DFT results

Within optB88-vdW, hexagonal ordered TiP0.5Sb0.5 (P63/mmc) ([11-20] axis strained uniaxially by -1%) is found to have a density of states within about 0.2 eV of the Fermi energy of 0.397 states/eV per atom, a ΔE vs. the undeformed cell of 0.791 meV/atom and a σ_uniaxial (tensile > 0) of -1.373 GPa.
tetragonal CaIr2In2 (I4/mmm) (initial structure: I4/mmm) was studied in r²SCAN, where its density of states within about 0.2 eV of the Fermi energy equals 0.414 states/eV per atom and its energy difference ΔE with respect to the Fmmm phase equals 1.78 meV/atom.
Within r²SCAN, orthorhombic La2Fe2CoPtB4 (C222) ([001] axis strained uniaxially by -1.5%) is found to have a density of states within about 0.2 eV of the Fermi energy of 0.472 states/eV per atom, a ΔE vs. the undeformed cell of 3.055 meV/atom and a σ_uniaxial (tensile > 0) of -4.594 GPa.
Within GGA-PBEsol, tetragonal CaPt2ZnGe (P4/nmm) is found to have a density of states within about 0.2 eV of the Fermi energy of 0.492 states/eV per atom.
Within LDA (VWN), YGa (Cmcm) is found to have a density of states within about 0.2 eV of the Fermi energy of 0.885 states/eV per atom and an average electron speed at the Fermi level of 2.847 10⁵ m/s.
Ti3MoSi4 (Pm) (-4.5% biaxial strain in the (001) plane) was studied in LDA, where its density of states within about 0.2 eV of the Fermi energy equals 0.594 states/eV per atom.
Within r²SCAN, TiV2C2 (Immm) is found to have a density of states within about 0.2 eV of the Fermi energy of 0.383 states/eV per atom.
Within OFR2, Cr2Au3Cu (P4/mmm) (on the lattice of Cr2Co3Cu) is found to have a density of states within about 0.2 eV of the Fermi energy of 0.811 states/eV per atom, a spin polarisation in the vicinity of the Fermi level of -0.94 % and a maximum spin magnetic moment on a single atom of 0.332 Bohr magnetons.